First-principles data

compound, system, method, remark, quadrupole coupling C_Q of ¹⁷O [MHz]
amorphous InGaZnO4 of low density (5.24 g/cm³), "O atom (bonded to 2 In, 1 Ga and 1 Zn; 2.87 Å from the defect) at an O vacancy holding two H (charge +2; as one H on metal and a hydroxyl; the missing O was bonded to 2 Ga and 1 Zn; nearest metals Ga at 1.9 Å, Ga at 1.9 Å, Zn at 2.6 Å, In at 3.6 Å and Ga at 3.8 Å)", HSE06 on r2SCAN geometries, such values missed their lab check; a learned potential made the glass, -2.28